PBEsol ΔSCF on r²SCAN geometries gives an O-site vacancy complexed with C incorporated on the Al sublattice in alpha-alumina (R-3c) (charge +3, atom: O with 1 C at 1.29 Å and 2 Al at 2.00 to 2.01 Å, 1.3 Å from the defect) (remark: such values missed their lab check) an O 1s core-level shift relative to the perfect crystal of 3.37 eV.

r²SCAN ΔSCF predicts that an O atom (neighbours Zn at 1.86 Å (which has 3 O), Ga at 1.89 Å (4 O), Zn at 1.95 Å (3 O), Zn at 2.17 Å (3 O); 2.7 Å from the defect) at an O vacancy (charge 0; the missing O was bonded to 1 Ga and 2 Zn; nearest metals Zn at 1.6 Å, Ga at 1.6 Å, Zn at 2.2 Å, Zn at 2.6 Å and Ga at 3.3 Å) in amorphous In-Ga-Zn oxide (In:Ga:Zn = 1:3:6) (remark: not checked against measurements; a learned potential made the glass) has a ΔEB(O 1s) with respect to the pristine-film O average of 0.55 eV.

r²SCAN ΔSCF on r²SCAN+rVV10 geometries predicts that an O atom (in CH3O3S; bonded to S; accepting 2 H bonds from O) of the adsorbed product of the step OH* + MeSO3H → O3SMe* + H2O on hydroxylated α-cristobalite SiO2(101) (single silanols, 4.9 OH/nm²) (coverage 0.61 per nm²) (remark: not checked against measurements; the product may have lower forms) has a chemical shift ΔEb of the O 1s photoelectron line against S-bonded O in methanesulphonic acid vapour of -0.01 eV, an initial-state part of the O 1s shift (relative to O bonded to S in gaseous MeSO3H) of 0.98 eV and a final-state (screening) part of the O 1s shift (relative to O bonded to S in gaseous MeSO3H) of -0.99 eV.

r²SCAN ΔSCF predicts that a H interstitial defect complexed with Cl incorporated on the O sublattice in monoclinic zirconia (charge +2, on the O site with 3 Zr at 2.05 to 2.16 Å, atom: O with 1 H at 0.98 Å, 3 Zr at 2.25 to 2.28 Å, 2 O at 2.57 to 2.72 Å and 1 Cl at 2.64 Å, 1.0 Å from the defect) (remark: such values missed their lab check) has an oxygen 1s core-electron binding energy minus its value at the same site in the defect-free lattice of 2.34 eV, an O 1s XPS chemical shift vs. the mean of all oxygen sites in the defect-free crystal of 2.12 eV, an initial-state contribution to the O 1s core-level shift relative to the same site in the perfect crystal of 1.65 eV and a final-state contribution to the O 1s core-level shift relative to the same site in the perfect crystal of 0.69 eV.